GaCoOsHf [F-43m] by HSE06 => volume 14.5 Å³/atom